According to DFT (PBEsol), GaAl₂PAs₂ (P3m1, #156) has a cell length a of 3.964 angstrom and a lattice parameter c of 9.700 angstrom.